DFT results

monoclinic Sn₈Se₇S (space group Cm)
functional: DFT (r2SCAN)
remark: doubtful: it includes the strain energy of another functional's geometry
formation energy: -0.45 eV per atom

monoclinic Bi₂Sb₂Se₃Te₃ (space group Pm)
functional: PBEsol+D3
formation energy: -0.25 eV per atom

orthorhombic CaBi₂ (space group Cmcm)
functional: PET-MAD-S 1.6 (machine-learned potential)
formation energy: -0.63 eV per atom

trigonal TiSSe (space group P3m1), free-standing 2D crystal, thickness 1 layer
functional: PET-OMAD-S (machine-learned potential)
remark: doubtful: it includes the strain energy of another functional's geometry
formation energy: -1.24 eV per atom

monoclinic Sn₂GeC₃Si₄ (space group Cm)
functional: DFT-PBEsol
formation energy: 0.32 eV per atom

Bi2Sb4Te6Se3, sheet
functional: DFT-PBEsol
formation energy: -0.16 eV per atom

monoclinic YLuTaNbO₈ (space group P2)
functional: DFT-PBE
formation energy: -3.22 eV per atom

TaMoAs2I2 (space group Cm)
functional: MACE-MPA-0 (machine-learned potential)
remark: doubtful: it includes the strain energy of another functional's geometry
formation energy: -0.02 eV per atom

epsilon-FeSi-type NiSi
functional: optB86b-vdW
remark: doubtful: it includes the strain energy of another functional's geometry
formation energy: -0.39 eV per atom
experiment: NiSi (Pnma): formation enthalpy -20.6 kcal/mol (298 K)

monoclinic BiSb₃Se₆ (space group Cm), free-standing 2D crystal, thickness 1 layer
functional: MACE-MPA-0+D3(BJ) (machine-learned potential)
formation energy: -0.28 eV per atom

monoclinic Cd₄ZnHg₃Se₈ (space group Cm)
functional: DFT (r2SCAN)
remark: doubtful: it includes the strain energy of another functional's geometry
formation energy: -0.57 eV per atom

orthorhombic Ge₂ZrTiO₈ (space group C222)
functional: DFT-PBE
formation energy: -2.29 eV per atom

rhombohedral Li₂TaNbO₆ (space group R3̄)
functional: SevenNet-0 (machine-learned potential)
formation energy: -2.61 eV per atom

rhombohedral InSe (space group R3m)
functional: PET-MAD-S 1.6+D3(BJ) (machine-learned potential)
formation energy: -0.67 eV per atom
experiment: formation enthalpy -118 kJ/mol (rhombohedral, 298 K)

orthorhombic WMoS₄ (space group Pmma), free-standing 2D crystal, thickness 1 layer
functional: PET-MAD-S 1.6+D3(BJ) (machine-learned potential)
formation energy: -0.95 eV per atom

monoclinic AlGaP₂ (space group Cm)
functional: r2SCAN+D3(BJ)
remark: doubtful: it includes the strain energy of another functional's geometry
formation energy: -0.62 eV per atom

tetragonal Na₂Ga₃ (space group I4/mmm)
functional: DFT-PBE
remark: doubtful: it includes the strain energy of another functional's geometry
formation energy: -0.07 eV per atom

IrNi2Pt2Al5 (space group Cm)
functional: DFT-PBE
formation energy: -0.76 eV per atom

Ti₂Sn₂Te₃SSe₄, free-standing 2D crystal
functional: DFT-PBE
remark: doubtful: the cells may differ in a second way, such as a distortion that only some of them made, so their differences needn't come from the stated change
formation energy: -0.58 eV per atom

rhombohedral Pt₄Bi₃Sb₅ (space group R3)
functional: vdW-DF-cx
remark: doubtful: it includes the strain energy of another functional's geometry
formation energy: -0.29 eV per atom

triclinic Ga₄Sc₂AlInO₁₂ (space group P1)
functional: BLYP
remark: doubtful: it includes the strain energy of another functional's geometry
formation energy: -2.35 eV per atom

hexagonal Mn₄SbAs₃ (space group P6̄m2)
functional: PET-OMat-S (machine-learned potential)
formation energy: -0.18 eV per atom

orthorhombic Sn₂SiGeO₈ (space group Pmmm)
functional: MACE-MPA-0 (machine-learned potential)
formation energy: -1.90 eV per atom

monoclinic PdPtS₂ (space group P2/m)
functional: DFT-PBEsol
remark: doubtful: it includes the strain energy of another functional's geometry
formation energy: -0.42 eV per atom

tetragonal Rb₄HCl₃ (space group P4/mmm)
functional: PET-MAD-S 1.6 (machine-learned potential)
formation energy: -1.73 eV per atom

rhombohedral HgSiCSe (space group R3m), free-standing 2D crystal, thickness 1 layer
functional: PBE+D3(BJ)
formation energy: 0.76 eV per atom

Na3Cl2Br (space group P-6m2)
functional: DFT-PBE
formation energy: -1.74 eV per atom

pyrite-type FeTe₂
functional: DFT (LDA)
remark: doubtful: it includes the strain energy of another functional's geometry
formation energy: -0.11 eV per atom
experiment: FeTe2 (Pnnm): formation enthalpy -17.2 kcal/mol (298 K)

tetragonal BaPd₂PAs (space group P4/mmm)
functional: DFT-PBE
remark: doubtful: it includes the strain energy of another functional's geometry
formation energy: -0.75 eV per atom

SiGe7 (space group R3)
functional: MACE-MPA-0 (machine-learned potential)
formation energy: 0.15 eV per atom

trigonal NbSSe (space group P3̄m1)
functional: PBE+D3(BJ)
formation energy: -1.00 eV per atom

PtNiGe2 (space group Pmc21)
functional: DFT-PBEsol
formation energy: -0.44 eV per atom